{"compound": "metathesis reaction Rh(CH2CHCH2)3 + SiH2Cl2 → RhH(CH2CHCH2)2 + SiHCl2CH2CHCH2 in the gas phase", "method": "PW6B95-D3(BJ)//ωB97X-D3(BJ)", "remark": "not checked against measurements; part of the path wasn't followed, so the barrier may be higher", "activation enthalpy at 298 K (from separated reactants, singlet path) [kJ/mol]": 70.2}
{"compound": "AlMeCl2 adsorbed on Ru(0001), with a full layer of H in fcc hollows", "system": "molecular adsorption, coverage 0.99 nm⁻²", "method": "r²SCAN+rVV10", "remark": "not checked against measurements; counts from the monomer, though the vapour can be largely dimers", "adsorption energy (negative if bound) [eV]": -0.62}
{"compound": "PO(OH)2-OPO(OH)2 in an aqueous medium", "system": "initial state, bond at the dash not yet attacked", "method": "B3LYP-D4/C-PCM", "P-O distance (bond to the leaving group) [Å]": 1.608}
{"compound": "amorphous InGaZnO_x (In/Ga/Zn molar ratio 2/1/2)", "system": "O atom (bonded to 2 In, 1 Ga and 1 Zn; to 3 In and 1 Ga without the defect; 3.30 Å from the defect) at an O vacancy holding one H (charge -1; as H on metal; the missing O was bonded to 1 In, 1 Ga and 2 Zn; nearest metals Ga at 1.5 Å, In at 1.9 Å, Zn at 2.2 Å, In at 3.0 Å and In at 3.6 Å)", "method": "HSE06 on r²SCAN geometries", "remark": "such values missed their lab check; a learned potential made the glass; metals trap two of the electrons, and in HSE06 such forms are almost never as stable as charge +1", "quadrupole coupling C_Q of ¹⁷O [MHz]": 3.93}
{"compound": "amorphous InGaZnO_x (In/Ga/Zn molar ratio 1/3/2)", "system": "Ga atom (bonded to 4 O; to 6 O without the defect; 2.21 Å from the defect) at an O vacancy holding one H (charge -1; as H on metal; the missing O was bonded to 2 In, 1 Ga and 1 Zn; nearest metals In at 2.0 Å, In at 2.2 Å, Ga at 2.2 Å, Zn at 2.3 Å and Ga at 3.5 Å)", "method": "r2SCAN", "remark": "such values missed their lab check; a learned potential made the glass; metals trap two of the electrons, and in HSE06 such forms are almost never as stable as charge +1", "quadrupole coupling C_Q of ⁷¹Ga [MHz]": 31.3, "field-gradient asymmetry η": 0.21}
{"compound": "gas-phase dissociative electron attachment e⁻ + MoCpBr2 → MoCpBr + Br⁻", "method": "B2GP-PLYP-D3(BJ)//ωB97X-D3(BJ)", "remark": "not checked against measurements", "thermochemical threshold energy at 0 K [eV]": 0.07}
{"compound": "AlN (aluminum nitride)", "system": "Si–O defect pair (Si(Al)–O(N)), charge 0, atom: O with 3 Al at 1.77 to 1.81 Å, part of the defect", "method": "HSE06 ΔSCF on r²SCAN geometries", "remark": "such values missed their lab check", "core-level O 1s binding-energy shift (relative to O on N's site at charge +1) [eV]": -2.74}
{"compound": "Ta(NMe2)5 adsorbed on bare Ir(111)", "system": "coverage 0.98 per nm², intact", "method": "r²SCAN+rVV10", "remark": "this method missed its lab check; partly dissociated, with a bond stretched by over 18%", "adsorption energy (negative if bound) [eV]": -2.14}